First-principles data

[r²SCAN with HSE06 band edges] Ag2HgGeS4 (Pc, #7), nitrogen replacing sulfur, site 2a at 0.61 0.12 0.99, in the growth that favours it most (remark: further charges may be stable): formation energy with Fermi level in mid gap = 3.14 eV
[r²SCAN with HSE06 band edges] rubidium hypophosphite (Pnma, #62), chlorine replacing oxygen, in equilibrium with the phases into which the crystal would decompose: formation energy with Fermi level in mid gap = 2.35 eV
[r²SCAN+rVV10 with HSE06 band edges] palladium diselenide (P2_1/c, #14), sulfur replacing selenium, in the growth that favours it most: formation energy with Fermi level in mid gap = 0.09 eV
[r²SCAN with HSE06 band edges] GaAl3O6 (P-1), Ga vacancy, in the growth that favours it most (remark: further charges may be stable): formation energy with Fermi level in mid gap = 4.55 eV
[r²SCAN with HSE06 band edges] GaAl3N4 (P-43m), C on N's site, in the growth that favours it most: formation energy with Fermi level in mid gap = 2.99 eV
[r²SCAN with HSE06 band edges] Ag2CuAsO4 (P1, #1), magnesium replacing copper, in the growth that favours it most: formation energy with Fermi level in mid gap = 0.56 eV
[r²SCAN with HSE06 band edges] CaZr2TeO8 (Cmmm, #65), calcium-on-zirconium antisite defect, in the growth that favours it most: formation energy with Fermi level in mid gap = 1.92 eV
[r²SCAN with HSE06 band edges] CoGeTe (Pbca, #61), nitrogen replacing tellurium, in the growth that favours it most: formation energy with Fermi level in mid gap = 4.54 eV
[r²SCAN+rVV10 with HSE06 band edges] BiIn3Te6 (P21/m), Pb on Bi's site, in the growth that favours it most (remark: further charges may be stable): formation energy with Fermi level in mid gap = -0.05 eV
[r²SCAN with HSE06 band edges] Bi3Al5O12 (Ia-3d, #230), chromium replacing aluminum, site 24d at 0.38 0 0.25, in the growth that favours it most (remark: further charges may be stable): formation energy with Fermi level in mid gap = 1.19 eV
[r²SCAN with HSE06 band edges] CuNb3O8 (P21/c), Nb vacancy, site 4e at 0.25 0.75 0.42, in the growth that favours it most (remark: further charges may be stable): formation energy with Fermi level in mid gap = -0.40 eV
[r²SCAN+rVV10 with HSE06 band edges] K4GeSe4 (P-43n, #218), interstitial hydrogen atom, in the growth that favours it most: formation energy with Fermi level in mid gap = 1.70 eV
[r²SCAN with HSE06 band edges] sodium metaphosphate (P-1, #2), interstitial copper atom, in the growth that favours it most: formation energy with Fermi level in mid gap = 1.88 eV
[r²SCAN+rVV10 with HSE06 band edges] BiSbS3 (Pnma, #62), bismuth vacancy, in the growth that favours it most: formation energy with Fermi level in mid gap = 0.97 eV
[r²SCAN+rVV10 with HSE06 band edges] BaAl2Te4 (P4/nbm, #125), magnesium replacing aluminum, site 2d at 0.75 0.25 0.5, in the growth that favours it most (remark: further charges may be stable): formation energy with Fermi level in mid gap = 0.27 eV
[r²SCAN with HSE06 band edges] schafarzikite-type MgSb2O4, nickel replacing magnesium, in the growth that favours it most: formation energy with Fermi level in mid gap = 0.08 eV
[r²SCAN+rVV10 with HSE06 band edges] Hg3ZnS4 (P-43m, #215), fluorine replacing sulfur, in the growth that favours it most: formation energy with Fermi level in mid gap = 0.46 eV
[r²SCAN with HSE06 band edges] pyrochlore indium germanate, fluorine replacing oxygen, site 48f at 0.42 0.12 0.12, in the growth that favours it most (remark: further charges may be stable): formation energy with Fermi level in mid gap = -1.20 eV
[r²SCAN with HSE06 band edges] CdSO4·H2O (P21/c), interstitial H, in the growth that favours it most: formation energy with Fermi level in mid gap = 0.88 eV
[r²SCAN with HSE06 band edges] zinc-blende GeSi, indium replacing germanium, in the growth that favours it most: formation energy with Fermi level in mid gap = 1.10 eV
[r²SCAN with HSE06 band edges] Ca2Al2Hf2O9 (Pbcn, #60), magnesium replacing aluminum, in the growth that favours it most: formation energy with Fermi level in mid gap = 0.42 eV
[r²SCAN with HSE06 band edges] BaMg5As4 (P-3m1, #164), barium-on-magnesium antisite defect, site 1b at 0 0 0.5, in the growth that favours it most: formation energy with Fermi level in mid gap = 0.94 eV
[r²SCAN with HSE06 band edges] Ca2PdO4 (Pbam, #55), nitrogen replacing oxygen, site 4g at 0.21 0.05 0, in equilibrium with the phases into which the crystal would decompose: formation energy with Fermi level in mid gap = 3.96 eV
[r²SCAN with HSE06 band edges] rutile zinc fluoride, scandium replacing zinc, in the growth that favours it most (remark: further charges may be stable): formation energy with Fermi level in mid gap = -1.20 eV